First-principles data

With r2SCAN on r2SCAN+rVV10 geometries, we obtain for a slab model of the orthorhombic Pca21 ZrO2 (011) surface (free-standing, 8 cation layers) (polar axis c, with 1 × (O replaced by NH) on each face per 38 Å² cell) (remark: not checked against measurements) a bulk energy of the parent phase with respect to monoclinic P21/c bulk of 50.0 meV per cation.